DFT results

We ran hybrid DFT (HSE06) on C14H12N2O3 (No. 2) and found that its theoretical direct gap Eg^dir is 3.70 eV and its theoretical band gap with SOC is 3.70 eV.
We ran r²SCAN+U on VOF2 (No. 1) and found that its incompressibility is 30 GPa.
We ran r²SCAN+U on MgMnF4 (No. 65) and found that its E_hull is 13 meV/atom and its crystallographic density Dx is 3.57 g/cm^3.
We ran DFT (r2SCAN) on MoSCl (No. 216) and found that its avg. Bader vol. (Mo) is 13.1 Å^3, its avg. Bader vol. (S) is 21.4 Å^3 and its avg. Bader vol. (Cl) is 23.6 Å^3.